Computed values

crystal	system	method	remark	shortest pseudocubic lattice parameter [Å]	intermediate-length cell edge in the pseudocubic setting [Å]	longest pseudocubic lattice parameter [Å]
germanium-doped tetragonal ZrO₂ (P42/nmc) with 3.12% of cation sites taken by Ge and 3.12% of O sites empty without charge compensation	cell and ions relaxed to zero stress, single Zr₃₁GeO₆₂ SQS cell	hybrid DFT (HSE06)	not checked against measurements	5.075	5.076	5.195
Ge-doped antipolar orthorhombic Pbca Hf₀.₅Zr₀.₅O₂ with 6.25% of the cation sites occupied by Ge	coherent with the (111) plane of the polar phase at 0% biaxial strain, in its own most stable orientation, one SQS supercell (Hf₁₅Zr₁₅Ge₂O₆₄)	DFT (PBEsol)	not checked against measurements	5.003	5.055	5.232
HfO₂ in the tetragonal P42/nmc structure with Cd replacing 6.25% of the cations, charge-balanced by vacancies on 3.12% of the O sites	cell and ions relaxed to zero stress, single Hf₃₀Cd₂O₆₂ SQS cell	DFT (r2SCAN)	not checked against measurements; the tetragonal cell is distorted, and is tetragonal only on average	5.100	5.101	5.145
monoclinic P21/c Hf₀.₅Zr₀.₅O₂ with 6.25% cation-site Ga doping and 1.56% of O sites vacant for charge compensation	coherent with the (111) plane of the polar phase at +3% biaxial strain, in its own most stable orientation, one SQS supercell (Hf₁₅Zr₁₅Ga₂O₆₃)	DFT (r2SCAN)	not checked against measurements	4.994	5.171	5.314
antipolar orthorhombic (Pbca) ZrO₂ doped with 12.5 cat.% Nd, charge-compensated by oxygen vacancies on 3.12% of the O sites	cell and ions relaxed to zero stress, single Zr₂₈Nd₄O₆₂ SQS cell	DFT (r2SCAN)	not checked against measurements	5.133	5.185	5.272
polar orthorhombic (Pca21) Hf0.5Zr0.5O2 with Ca on 3.12% of the cation sites and compensating vacancies on 1.56% of the O sites	clamped to the polar phase's (111) plane at 0% biaxial strain, in its own lowest orientation, one quasi-random Zr16Hf15CaO63 cell	DFT (r2SCAN)	not checked against measurements	5.060	5.098	5.267
Si-doped non-polar orthorhombic HfO₂ (Pbcn), Si on 3.12% of cation sites, 1.56% of O sites vacant and uncompensated	cell and ions relaxed to zero stress, single Hf₃₁SiO₆₃ SQS cell	r²SCAN+rVV10	not checked against measurements	4.898	5.167	5.696
HfO₂ with the tetragonal P42/nmc structure	in-plane lattice fixed to the polar phase's (001) plane at -3% biaxial strain, most stable orientation of this phase	DFT (PBEsol)	not checked against measurements	4.867	5.071	5.215
W-doped monoclinic HfO₂ (P21/c) with 6.25% of cation sites doped and charge-compensating cation vacancies on 3.12% of cation sites	cell and ions relaxed to zero stress, single Hf₂₉W₂O₆₄ SQS cell	DFT (LDA)	not checked against measurements	5.039	5.135	5.184
zirconium-doped HfO₂, orthorhombic, space group Pbcn (No. 60), 75% cation-site doping	cell and ions relaxed to zero stress, single Zr₂₄Hf₈O₆₄ SQS cell	DFT (PBEsol)	-	4.966	5.197	5.684
Te-doped monoclinic ZrO₂ (P21/c) with 6.25% of cation sites substituted	cell and ions relaxed to zero stress, single Zr₃₀Te₂O₆₄ SQS cell	DFT (PBEsol)	not checked against measurements	5.148	5.214	5.326
monoclinic (P21/c) HfO2 with Y on 6.25% of the cation sites and compensating vacancies on 1.56% of the O sites	clamped to the polar phase's (111) plane at +1% biaxial strain, in its own lowest orientation, one quasi-random Hf30Y2O63 cell	r²SCAN+rVV10	not checked against measurements	4.935	5.085	5.290
Pca2₁ ZrO₂ with 6.25% Ge on the cation sites	coherent with the (001) plane of the polar phase at -2% biaxial strain, in its own most stable orientation, one SQS supercell (Zr₃₀Ge₂O₆₄)	DFT (PBEsol)	not checked against measurements	4.932	5.173	5.287
non-polar orthorhombic (Pbcn) ZrO2 with In on 12.5% of the cation sites and Ta on 12.5% of the cation sites	stress-free, one quasi-random Zr24In4Ta4O64 cell	DFT (PBEsol)	not checked against measurements	4.951	5.195	5.696
antipolar orthorhombic (Pbca) HfO2 with Si on 6.25% of the cation sites	clamped to the polar phase's (111) plane at 0% biaxial strain, in its own lowest orientation, one quasi-random Hf30Si2O64 cell	r²SCAN+rVV10	not checked against measurements	4.988	5.033	5.203
tetragonal P42/nmc ZrO₂ with Ce substituting 6.25% of the cations	coherent with the (001) plane of the polar phase at 0% biaxial strain, in its own most stable orientation, one SQS supercell (Zr₃₀Ce₂O₆₄)	DFT (LDA)	not checked against measurements	5.041	5.043	5.229
monoclinic P21/c ZrO₂ with 12.5% cation-site La doping and 3.12% of O sites vacant for charge compensation	coherent with the (001) plane of the polar phase at +2% biaxial strain, in its own most stable orientation, one SQS supercell (Zr₂₈La₄O₆₂)	DFT (LDA)	not checked against measurements	5.178	5.195	5.308
tetragonal (P42/nmc) ZrO2 with Lu on 3.12% of the cation sites and Ta on 3.12% of the cation sites	stress-free, one quasi-random Zr30LuTaO64 cell	r²SCAN+rVV10	not checked against measurements	5.081	5.085	5.203
ZrO₂ in the tetragonal P42/nmc structure with Al replacing 6.25% of the cations, charge-balanced by vacancies on 1.56% of the O sites	coherent with the (111) plane of the polar phase at -2% biaxial strain, in its own most stable orientation, one SQS supercell (Zr₃₀Al₂O₆₃)	DFT (LDA)	not checked against measurements	5.004	5.012	5.123
monoclinic (P21/c) ZrO2 with Si on 6.25% of the cation sites and uncompensated vacancies on 3.12% of the O sites	stress-free, one quasi-random Zr30Si2O62 cell	DFT (r2SCAN)	not checked against measurements	5.157	5.185	5.370
monoclinic (P21/c) Hf0.5Zr0.5O2	clamped to the polar phase's (101) plane at +3% biaxial strain, in its own lowest orientation, one quasi-random Hf16Zr16O64 cell	r²SCAN+rVV10	not checked against measurements	5.011	5.132	5.191
antipolar orthorhombic (Pbca) ZrO₂ doped with 3.12 cat.% Ba, charge-compensated by oxygen vacancies on 1.56% of the O sites	coherent with the (111) plane of the polar phase at -2% biaxial strain, in its own most stable orientation, one SQS supercell (Zr₃₁BaO₆₃)	r²SCAN+rVV10	not checked against measurements	5.009	5.084	5.244
monoclinic (P21/c) ZrO2 with La on 6.25% of the cation sites and compensating vacancies on 1.56% of the O sites	clamped to the polar phase's (111) plane at +1% biaxial strain, in its own lowest orientation, one quasi-random Zr30La2O63 cell	r²SCAN+rVV10	not checked against measurements	4.992	5.141	5.340
antipolar orthorhombic (Pbca) Hf0.5Zr0.5O2 with Gd on 12.5% of the cation sites, Si on 6.25% of the cation sites and compensating vacancies on 3.12% of the O sites	stress-free, one quasi-random Hf13Zr13Gd4Si2O62 cell	DFT (PBEsol)	not checked against measurements	5.068	5.103	5.201
Sr-substituted polar orthorhombic HfO₂ with Sr on 3.12% of cation sites and 1.56% of the O sites vacant to compensate it	coherent with the (111) plane of the polar phase at -2% biaxial strain, in its own most stable orientation, one SQS supercell (Hf₃₁SrO₆₃)	DFT (PBEsol)	not checked against measurements	4.988	5.033	5.195
HfO₂ in the tetragonal P42/nmc structure with La replacing 12.5% of the cations, charge-balanced by vacancies on 3.12% of the O sites	coherent with the (111) plane of the polar phase at 0% biaxial strain, in its own most stable orientation, one SQS supercell (Hf₂₈La₄O₆₂)	DFT (PBEsol)	not checked against measurements; the tetragonal cell is distorted, and is tetragonal only on average; nearer to cubic than to tetragonal	5.128	5.149	5.176
tetragonal (P42/nmc) Hf₀.₅Zr₀.₅O₂ co-doped with La on 12.5% and Si on 6.25% of the cation sites, with compensating vacancies on 3.12% of the O sites	cell and ions relaxed to zero stress, single Hf₁₃Zr₁₃La₄Si₂O₆₂ SQS cell	DFT (PBEsol)	not checked against measurements; the tetragonal cell is distorted, and is tetragonal only on average	5.128	5.175	5.182
monoclinic (P21/c) HfO₂ with Y on 12.5% and Ti on 6.25% of cation sites and compensating vacancies on 3.12% of O sites	cell and ions relaxed to zero stress, single Hf₂₆Y₄Ti₂O₆₂ SQS cell	DFT (r2SCAN)	not checked against measurements	5.161	5.205	5.297
ZrO₂ in the tetragonal P42/nmc structure with Y replacing 6.25% of the cations, charge-balanced by vacancies on 1.56% of the O sites	coherent with the (111) plane of the polar phase at 0% biaxial strain, in its own most stable orientation, one SQS supercell (Zr₃₀Y₂O₆₃)	DFT (PBEsol)	not checked against measurements	5.082	5.093	5.181
tetragonal (P42/nmc) Hf0.5Zr0.5O2 with Si on 6.25% of the cation sites and uncompensated vacancies on 1.56% of the O sites	stress-free, one quasi-random Hf15Zr15Si2O63 cell	DFT (LDA)	not checked against measurements; the tetragonal cell is distorted, and is tetragonal only on average	4.991	5.007	5.118
tetragonal HfO₂:La,Mo (P42/nmc, 6.25% La and 3.12% Mo relative to all cations)	cell and ions relaxed to zero stress, single Hf₂₉La₂MoO₆₄ SQS cell	hybrid DFT (HSE06)	not checked against measurements; the tetragonal cell is distorted, and is tetragonal only on average	5.118	5.134	5.231
Sn-doped antipolar orthorhombic Pbca Hf₀.₅Zr₀.₅O₂ with 12.5% of the cation sites occupied by Sn	cell and ions relaxed to zero stress, single Hf₁₄Zr₁₄Sn₄O₆₄ SQS cell	DFT (LDA)	not checked against measurements	4.969	5.018	5.190